According to HSE06, a neutral Te vacancy (next to 1 Mn and 2 Ti) in a sheet of Ti2MnTe6 (27-atom cell) (remark: doubtful) has a work function φ of 4.6 eV.
According to PBEsol, a Br-on-Se substitution (Br_{Se}) (next to 2 Ti and 1 Zr) in a sheet of HfSe8Ti2Zr (1/32 substitution) has a substitution energy E_sub of -0.7 eV.
At the HSEsol level, the (001) face of trirutile NiO6Ta2 (4.5 Å thick) shows a computed band-gap energy of 2.2 eV.
According to LDA, the (100) face of tetragonal Pt7Ti in I4/mmm, No. 139 (9.7 Å thick) (remark: doubtful: it includes the strain energy of another functional's geometry) has a specific surface energy of 2.7 J/m².